Computed values

According to SevenNet-l3i5+D3(BJ) (machine-learned potential), ordered Hf0.5Ti0.5Se2 (Pc, no. 7) has a transverse sound velocity vt of the polycrystalline aggregate of 1.994 km/s and a Debye temperature derived from elastic moduli of 241.2 K.
According to PBEsol, Rb2CaBr4 (C2/m) has a transverse sound velocity vt of the polycrystalline aggregate of 1.530 km/s and a Debye temperature derived from elastic moduli of 155.8 K.
At the PET-OMAD-S (machine-learned potential) level, GaIn5NP4As (R3, no. 146) shows a transverse sound velocity vt of the polycrystalline aggregate of 2.507 km/s and a Debye temperature derived from elastic moduli of 293.4 K.
According to EAM (force field), Ta2Ti3WMo10 (Pmmm) has a transverse sound velocity vt of the polycrystalline aggregate of 3.081 km/s and a Debye temperature derived from elastic moduli of 405.4 K.
At the PET-OMat-S (machine-learned potential) level, GaAlRh4FeAg (I-4m2, no. 119) shows a transverse sound velocity vt of the polycrystalline aggregate of 2.577 km/s and a Debye temperature derived from elastic moduli of 355.3 K.
According to MACE-MPA-0 (machine-learned potential), BiCd2SbAs2O10 (P1, no. 1) has a transverse sound velocity vt of the polycrystalline aggregate of 1.975 km/s and a Debye temperature derived from elastic moduli of 263.1 K.
At the MACE-MPA-0 (machine-learned potential) level, La5AsP3Sb (Cm, no. 8) shows a transverse sound velocity vt of the polycrystalline aggregate of 2.720 km/s and a Debye temperature derived from elastic moduli of 290.2 K.
At the EAM (force field) level, AlWMo4 (C2/m, no. 12) shows a transverse sound velocity vt of the polycrystalline aggregate of 3.066 km/s and a Debye temperature derived from elastic moduli of 405.1 K.
According to MACE-MPA-0 (machine-learned potential), Hg2Ag4SiGeS8 (Pm, no. 6) has a transverse sound velocity vt of the polycrystalline aggregate of 1.655 km/s and a Debye temperature derived from elastic moduli of 193.8 K.
At the PBEsol level, Ga6Pt2Ni2La (Amm2, no. 38) shows a transverse sound velocity vt of the polycrystalline aggregate of 2.240 km/s and a Debye temperature derived from elastic moduli of 297.8 K.
At the Stillinger-Weber (force field) level, HgCd5S3TeSe2 (Cm, no. 8) shows a transverse sound velocity vt of the polycrystalline aggregate of 2.279 km/s and a Debye temperature derived from elastic moduli of 250.9 K.
According to PET-OMat-S (machine-learned potential), RhCo3Sb8 (P1, no. 1) has a transverse sound velocity vt of the polycrystalline aggregate of 2.573 km/s and a Debye temperature derived from elastic moduli of 309.1 K.
According to PET-OMat-S (machine-learned potential), Mo2As2P (Cm, no. 8) has a transverse sound velocity vt of the polycrystalline aggregate of 3.085 km/s and a Debye temperature derived from elastic moduli of 395.6 K.
According to SevenNet-0 (machine-learned potential), ZrAuCuNi3 (R3m) has a transverse sound velocity vt of the polycrystalline aggregate of 2.190 km/s and a Debye temperature derived from elastic moduli of 307.7 K.
At the PBEsol level, ordered BaTe0.25Se0.75 (Im-3m, no. 229) shows a transverse sound velocity vt of the polycrystalline aggregate of 1.861 km/s and a Debye temperature derived from elastic moduli of 195.4 K.
At the SevenNet-l3i5 (machine-learned potential) level, Al3GaGe4O14 (P1) shows a transverse sound velocity vt of the polycrystalline aggregate of 3.682 km/s and a Debye temperature derived from elastic moduli of 531.8 K.